Computed values

compound  space group  case  theory  remark  result
substrate-free HfO2 film with a thickness of 2 cation layers, cut parallel to the (111) plane of the polar Pca21 crystal  -  polar axis c, with 4 H2O taken up on each face per 45 Å² cell  r2SCAN+rVV10  not checked against measurements  cation sublattice layer spacing L1–L2 (L1 at the positive face of the polarization P) 2.980 Å
HCOOH* dissociation to HCOO* + H* on F/Ir(111) with 11.6 F atoms/nm²  -  1.03 nm² cell  optB88-vdW//rev-vdW-DF2  not checked against measurements  ΔE_rxn (species adsorbed separately) -0.08 eV
amorphous InGaZnO4 of low density (4.75 g/cm³)  -  Ga atom (bonded to 4 O; 3.36 Å from the defect) at an O vacancy (charge 0; the missing O was bonded to 2 In and 1 Ga; nearest metals In at 1.5 Å, Ga at 1.9 Å, Zn at 3.0 Å, In at 3.1 Å and Ga at 3.4 Å)  LAK on r2SCAN geometries  such values missed their lab check; a learned potential made the glass; includes a lasting rearrangement of the glass  ⁷¹Ga NMR quadrupolar coupling parameter C_Q -15.5 MHz
TiCp(NMe2)3 adsorbed on bare C54-TiSi2(001)  -  coverage 0.64 per nm², intact  optB88-vdW  not checked against measurements; the thin slab distorts; the surface is metastable, as it has a lower form  E_slab+ads − E_slab − E_ads,free -1.50 eV
[WO3F(OH)]²⁻(aq) + HF(aq) ⇌ [WO2F2(OH)2]²⁻(aq)  -  -  ωB97M-V/SMD//B3LYP-D4 with no outer waters  not checked against measurements, and ωB97M-V/SMD's mean absolute error on binding constants is 8.1 log units  logarithm of the equilibrium constant (log_10 K) at 25 °C 8.8; ΔG°_rxn(25 °C) -50.5 kJ mol⁻¹
threefold-coordinated Ge atom bonded to two Ge and one O, close to the GeO2/Ge(001) interface  -  0.9 Å into the Ge from interface 1, total charge 0, reaction: Ge-H + H′2 → Ge-H′ + HH′  r2SCAN+rVV10  one path at one site in one model; an end point may not be fully relaxed; more than one step, with one saddle converged; not checked against measurements  forward reaction barrier 2.46 eV
3L-WS2 with the stacking sequence AbA CaC AcA  -  sites lettered from the bottom, anions in capitals  rev-vdW-DF2  not checked against measurements  difference in mean electrostatic potential at the atomic sites (layer 2 minus layer 1, counted from the bottom) 68.2 mV; difference in mean electrostatic potential at the atomic sites (layer 3 minus layer 2, counted from the bottom) -8.2 mV
gas-phase reaction ZrCp(OEt)3 → ZrCp(OEt)2 + OEt  -  -  a collision-limit estimate on PBE0-D3(BJ)  not checked against measurements  upper-bound log10 k(p→∞) at 200 °C, with k in s⁻¹ -26.5; upper-bound log10 k(p→∞) at 300 °C, with k in s⁻¹ -18.3; upper-bound log10 k(p→∞) at 400 °C, with k in s⁻¹ -12.5
CH2CCH adsorbed on the W(110) surface  -  -  rev-vdW-DF2  this method missed its lab check  reaction energy of formation from gaseous CH4 and gaseous H2 1.24 eV
clean ruthenium (0001) surface  -  reaction [C6H17N2Si]* + HfCp(OMe)3 → OMe* + [C6H17N2Si]Hf(C5H5)(OMe)2* (HfCp(OMe)3 = (cyclopentadienyl)trimethoxohafnium) at a full inhibitor layer of bis(dimethylamino)dimethylsilane (bound by SiMe2(NMe2)2 → SiC6H17N2* + ½ H2; 1.9 per nm²), 1.57 nm² cell, gas at 10 Pa  transition-state theory on r2SCAN+rVV10  not checked against measurements; from a constrained structure, not a true saddle; with estimated vibrations  base-10 logarithm of the Arrhenius A factor for reaction from the adsorbed precursor state in s⁻¹ at 250 °C 8.4; log10 of the rate constant from the adsorbed state in s⁻¹ at 250 °C -15.2
one Ir atom on free-standing monolayer 1T-HfS2 with one S vacancy in the upper face  -  -  r2SCAN+rVV10  this method missed its lab check  depth of the deepest binding site below the free-atom energy (positive if bound) 6.64 eV; ETS (through-sheet penetration, free atom = 0) -4.91 eV; energy at the most stable site relative to bulk Ir 0.94 eV; energy change on moving one Ir atom from the bulk to the transition state for crossing the sheet 2.67 eV; lowest-energy-site energy with respect to an adatom on the pristine monolayer -1.78 eV; energy relative to an adatom on the pristine sheet at the transition state for passing through -0.05 eV
the gas-phase dissociation SnClI2⁺ → SnI2 + Cl⁺  -  -  ωB97M-V//ωB97X-D3(BJ)  not checked against measurements  energy change on dissociation at 0 K 7.13 eV
ordered Hf0.5Zr0.5O2  Pc, no. 7  Si_Hf–O_i complex, an ordered alloy, in its lowest form at each charge  HSE06  not checked against measurements  defect relaxation volume in charge state +2 at EF = E_VBM 9.0 Å3; relaxation volume in charge state +2 with the Fermi level at the conduction band minimum 12.4 Å3; linear strain dependence of the formation energy under in-plane biaxial tension on (001), defect charge +2, Fermi level pinned at the valence band edge -168 meV/%; strain coefficient of the formation energy for uniaxial stress along [100], tension positive, charge state q = +2, EF = VBM -107 meV/%
Sc segregated at the Σ9 (114)[1-10] symmetric tilt grain boundary in bcc Mo  -  one solute atom per 0.84 nm²  r²SCAN  only its sign was checked against measurements  Rice-Wang strengthening energy per solute atom (positive = strengthening, negative = embrittling), solute in its most stable site on either fracture surface -0.15 eV; areal change in separation energy caused by the solute, for the most favorable site on either fracture surface -0.03 J m-2
indium gallium oxide (amorphous, 3 In per 1 Ga)  -  O atom (bonded to 4 In at 2.15 to 2.29 Å), defect-free, quenched sample 3  LAK on r2SCAN geometries  such values missed their lab check; a learned potential made the glass  ¹⁷O C_Q 4.33 MHz
amorphous InGaZnO_x (In/Ga/Zn molar ratio 1/2/1)  -  In atom (neighbours O at 2.18, 2.19, 2.20, 2.21, 2.24 and 2.27 Å; nearest metal Ga at 2.98 Å; 5.17 Å from the defect) at an O vacancy (charge +1; the missing O was bonded to 1 In and 2 Ga; nearest metals Ga at 1.8 Å, Ga at 2.3 Å, In at 3.3 Å, In at 3.3 Å and Ga at 3.5 Å)  HSE06 on r2SCAN geometries  a learned potential made the glass; this form is never the stable one in HSE06  s-projected atomic spin population (PAW sphere) 0.001 electrons; on-site p spin magnetisation within the PAW radius 0.001 electrons; d-orbital spin population in the atom's PAW sphere 0.000 electrons